Simulation summary

Crystal	Symmetry	System	Functional	Remark	Result
trigonal Al2Sc3InN6	P3m1, no. 156	-	SevenNet-0 (machine-learned potential)	without LO-TO splitting	highest Γ-point phonon frequency 726 cm-1
tetragonal Cr2Nb2CN	P4mm, no. 99	-3% uniaxial strain along [100]	DFT (PBEsol)	-	electronic density of states near the Fermi level (within about 0.2 eV) 0.391 states/eV per atom; strain energy Es 15.14 meV atom⁻¹; uniaxial stress (+ tensile, − compressive) -14.79 GPa
rhombohedral ordered In0.8Ga0.2P0.6As0.4	R3m, no. 160	-	DFT (PBEsol)	-	lowest optical-branch frequency at the BZ center (negative for an imaginary mode) 32.78 cm-1
tetragonal TiRuPb2O6	I4/m, no. 87	-	DFT (PBEsol)	-	unit cell dimension a 5.536 Å; cell parameter along the c axis 7.877 Å; theoretical density 9.070 g/cm3; nearest-neighbor distance averaged over all atoms 2.100 Å
monoclinic ordered Sc0.25Ga0.25Al0.5N	Pm, no. 6	-	DFT (PBE)	-	minimum distance from Ga to its nearest neighbors 1.929 Å; distance from Ga to its farthest first-shell neighbor 1.998 Å
cubic MoNb	Pm-3m, no. 221	-	DFT (PBE)	-	bulk modulus 216 GPa
tetragonal ordered Hf0.75Zr0.25O2	P-4m2, no. 115	-	DFT (PBE)	-	unit cell dimension a 3.597 Å; cell parameter along the c axis 10.48 Å; theoretical density 9.239 g/cm3; nearest-neighbor distance averaged over all atoms 2.068 Å; minimum distance from Zr to its nearest neighbors 2.075 Å; distance from Zr to its farthest first-shell neighbor 2.075 Å
monoclinic Ni8PdPtFe2	P2/m, no. 10	-	EAM (force field)	-	lowest optical-branch frequency at the BZ center (negative for an imaginary mode) 61.86 cm-1